Crystal & Space group & Functional & Remark & Energy relative to the I$\bar{4}$2d ordering [meV atom⁻¹] \\
\hline
CdSiAs$_2$ & Pmn2$_1$, orthorhombic & MS-B86bl & doubtful: it includes the strain energy of another functional's geometry & 88.61 \\